α-cristobalite SiO2(101) surface with 4.9 single silanol groups per nm², band of the bend of OH bonded to Si (the 2nd highest in wavenumber of 4 such; one mode per cell) at the reacting site after the step O-H* + Si(nPr)(OMe)3 → O-Si(nPr)(OMe)2* + MeOH, 1.6 nm² per periodic cell / DFT (PBEsol) (remark: not checked against measurements; the product may have lower forms) / infrared intensity (per cell, field normal to the surface) 4.0 km/mol